a-SiO2 with a surface OH coverage of 4.1 per nm², reaction Co(CO)3(NO) → Co(CO)2(NO)* + CO at a full inhibitor layer of (dimethylamino)trimethylsilane (bound by SiMe3(NMe2) + H* → SiC3H9* + C2H7N; 2.8 per nm²), slab cell with a surface area of 1.45 nm² / rev-vdW-DF2//r2SCAN+rVV10 (remark: not checked against measurements; one patch of a glass that a learned potential made; the slab has a lower form) / ΔE‡ relative to the separated reactants: 1.28 eV / surface reaction barrier starting from the adsorbed state: 1.64 eV / change in transition-state energy on inhibition, inhibited minus uninhibited, most favourable site on each surface: 0.36 eV / E(adsorbed products) − E(separated reactants): 1.28 eV / reaction energy from the separated reactants to the separated products: 1.38 eV
a-HfO2 with a surface OH coverage of 6.7 per nm², reaction Hf(NMe2)4 → HfC8H24N4(H)* (in which the surface's O-H bond parts, with what it took from the surface in brackets; Hf(NMe2)4 = tetrakis(dimethylamido)hafnium) at a full inhibitor layer of octylphosphonic acid (bound by OctPO3H2 + OH* → PC8H17O3* + H* + H2O; 5.0 per nm²), slab cell with a surface area of 1.19 nm² / optB88-vdW//r2SCAN+rVV10 (remark: not checked against measurements; from a constrained structure, not a true saddle; one patch of a glass that a learned potential made; the reference layer relaxed to a lower form) / ΔE‡ relative to the separated reactants: 9.82 eV / surface reaction barrier starting from the adsorbed state: 10.65 eV
clean TiN(100), reaction [C4H9S]* + WOCl4 → Cl* + [C4H9S]WOCl3* at a full inhibitor layer of butanethiol (bound by BuSH → C4H9S* + ½ H2; 5.6 per nm²), less one molecule per cell,, slab cell with a surface area of 1.78 nm² / r2SCAN+rVV10 (remark: not checked against measurements; other bonds change too; the reference layer relaxed to a lower form; the top may be a constrained point on the way into the layer) / ΔE‡ relative to the separated reactants: -0.51 eV
clean Ru(0001), reaction Ru(tmm)(CO)3 → Ru(tmm)(CO)3* (between the inhibitors; Ru(tmm)(CO)3 = tricarbonyl(trimethylenemethane)ruthenium) at a full inhibitor layer of (dimethylamino)dimethyl(octyl)silane (bound by SiMe2(nOct)(NMe2) → SiC12H28N* + ½ H2; 1.9 per nm²), less one molecule per cell,, slab cell with a surface area of 1.57 nm² / rev-vdW-DF2//r2SCAN+rVV10 (remark: not checked against measurements; the reference layer relaxed to a lower form; the top may be a constrained point on the way into the layer) / ΔE‡ relative to the separated reactants: -0.10 eV / surface reaction barrier starting from the adsorbed state: 0.25 eV
bare W(110), reaction Ta(NMe2)5 → Ta(NMe2)4* + NMe2* (Ta(NMe2)5 = pentakis(dimethylamido)tantalum) at a full inhibitor layer of aniline (bound by aniline → C6H6N* + ½ H2; 2.7 per nm²), less one molecule per cell,, 1.48 nm² cell / optB88-vdW//r2SCAN+rVV10 (remark: not checked against measurements) / ΔE‡ relative to the separated reactants: 0.73 eV / surface reaction barrier starting from the adsorbed state: 1.97 eV / change in transition-state energy on inhibition, inhibited minus uninhibited, most favourable site on each surface: 2.68 eV
clean Cu(111), reaction Si(NCO)4 → Si(NCO)3* + NCO* at a full inhibitor layer of butanethiol (bound by BuSH → C4H9S* + ½ H2; 6.1 per nm²), slab cell with a surface area of 1.48 nm² / optB88-vdW//r2SCAN+rVV10 (remark: not checked against measurements; from a constrained structure, not a true saddle; includes a rearrangement of the surface; the inhibitors move aside, over an unknown barrier) / ΔE‡ relative to the separated reactants: 5.24 eV / surface reaction barrier starting from the adsorbed state: 5.81 eV / change in transition-state energy on inhibition, inhibited minus uninhibited, most favourable site on each surface: 4.78 eV